Computed values

When monoclinic Ba2TiO4(001) covered by trigonal Sm2O2S(01-11) is calculated with r2SCAN+rVV10 with HSE06 band edges (remark: 4f levels left out), the valence band offset E_v(film) − E_v(substrate) is 1.14 eV and the conduction band offset E_c(film) − E_c(substrate) is -0.691 eV.
When orthorhombic Si2CN4(100) covered by rhombohedral KErTe2(10-14) is calculated with r2SCAN+rVV10 with HSE06 band edges (remark: 4f levels left out), the valence band offset E_v(film) − E_v(substrate) is 2.31 eV and the conduction band offset E_c(film) − E_c(substrate) is -1.81 eV.